Calculated properties

Within HSE06, interstitial Si near the interface of SiO2 on Si(001) (model 3) (2.3 Å into amorphous SiO2 from interface 1, bonded to 2 O + 2 Si at charge +2 and to 3 Si at charge -2) (remark: one site in one model; one charge is only metastable; includes a wider rearrangement of the stack; the defect moves or rebonds away from this site; not converged with the cell's size; its depth differs with its charge; this method missed its lab check) is found to have a transition level above valence band of amorphous SiO2 (+1/0) of 1.83 eV, a transition level below conduction band of amorphous SiO2 (+1/0) of 5.64 eV, a transition level above valence band of Si (0/-1) of 2.73 eV, a transition level below conduction band of Si (0/-1) of -1.60 eV, a transition level above valence band of amorphous SiO2 (0/-1) of 6.18 eV and a transition level below conduction band of amorphous SiO2 (0/-1) of 1.30 eV. Within r2SCAN+rVV10, the reaction N-H* + Sb(NMe2)3 → N-Sb(NMe2)2* + HNMe2 (first ligand exchange) on β-Si3N4(0001) surface with 6.0 NH2/nm² and 6.0 NH/nm² (in-plane supercell area 1.50 nm²) is found to have a H-N distance at the transition state (a bond that the reaction forms) of 1.23 Å, a Sb-N distance at the transition state (a bond that the reaction forms) of 2.49 Å, a N-H distance at the transition state (a bond that the reaction breaks) of 1.38 Å, a Sb-N distance at the transition state (a bond that the reaction breaks) of 2.22 Å and a lower bound on the transition state's imaginary frequency of 1060 cm-1. Within DD-r2SCAN, O-site C neighboring Li at an interstitial site (C_O–Li_i) in low quartz (silica) (N↑ − N↓ equivalent to 1 μB at q = +2 and 2 μB at q = +1, higher-lying local minimum at q = +2) (remark: one charge is never the lowest (negative U); it has rearranged away from the named sites; the pair isn't bound at some charges) is found to have a mass-weighted displacement ΔQ between the charge states (+2/+1) of 5.73 amu^½ Å and a largest displacement of an atom between the charge states (+2/+1) of 1.74 Å. Within RPBE//rev-vdW-DF2, the reaction 3 AlH3(N(CH3)3)(g) + IrF6(g) → Ir(s) + 3 AlHF2(g) + 3 N(CH3)3(g) + 3 H2(g) (remark: this method missed its lab check, putting depositions too far uphill) is found to have an electronic reaction energy of -12.83 eV, a reaction free energy with each gas at 1 bar (200 °C) of -16.50 eV, a reaction free energy with each gas at 1 bar (300 °C) of -17.20 eV and a reaction free energy with each gas at 1 bar (400 °C) of -17.91 eV.